Calculated properties

Crystal	Symmetry	Theory	Result
In24Sn5	I4/m	r2SCAN	volume 26.9 Å³/atom
CClLa<sub>2</sub>	R-3m	r2SCAN	formation energy -1.26 eV/atom